Simulation summary

rev-vdW-DF2 predicts that the reaction Ru(CH2CHCH2)2(cod)* → Ru(CH2CHCH2)(CH2CHCH)(cod)* + H* on Ru(0001) precovered with 10.1 H per nm² (1.59 nm² cell, cod: 1,5-cyclooctadiene) (remark: this method missed its lab check on clean surfaces' barriers; the search may have missed a lower arrangement of the layer; the barrier may be too low, as DFT didn't follow the whole path; any barrier to entering the layer is left out) has a transition-state level on the energy profile, with the gas-phase reactant as zero of -0.96 eV.

optB88-vdW//rev-vdW-DF2 gives dissociation of adsorbed (CH3)2NNH2 into adsorbed N(CH3)2 and NH2 on Mo(110) with 1.7 ethylbenzene (PhEt) molecules per nm² already adsorbed (1.75 nm² cell, PhEt: ethylbenzene) (remark: the same calculation in rev-vdW-DF2 missed its lab check on clean surfaces' barriers; the search may have missed a lower arrangement of the layer; any barrier to entering the layer is left out) a transition-state level on the energy profile, with the gas-phase reactant as zero of -1.02 eV.

rev-vdW-DF2 predicts that the reaction Ir(C2H4)2(Cp)* → Ir(C2H4)(Cp)* + C2H4* on Ir(211) precovered with 1.6 (Cp) per nm² (1.82 nm² cell) (remark: this method missed its lab check on clean surfaces' barriers) has a transition-state level on the energy profile, with the gas-phase reactant as zero of -2.53 eV.

rev-vdW-DF2 gives CH3OH* dissociation into CH3O* + H* on the Rh(111) surface at an acac coverage of 1.3 nm⁻² (1.57 nm² cell, acac: acetylacetonate) (remark: this method missed its lab check on clean surfaces' barriers; any barrier to entering the layer is left out) a transition-state level on the energy profile, with the gas-phase reactant as zero of 0.09 eV.